First-principles data

## MnFe6Hg [P4/nmm]
r2SCAN meta-GGA results
theoretical density: 9.16 g/cm3
E_compound − E_competing phases: 50 meV/atom
E_coh: 3.91 eV per atom
density of states at the Fermi level: 0.68 per eV per atom

## perovskite barium stannate, (100) surface plane
r2SCAN meta-GGA results
surface energy σ: 1.21 J/m2

## Ga2SeS [P-3m1]
r²SCAN+rVV10 results
shear modulus G: 21 GPa
modulus of elasticity: 53 GPa

## Cu3Ga3Al2(NH3)2Se9 [C2], (100) surface plane
r²SCAN+rVV10 results
ionization energy: 1.70 eV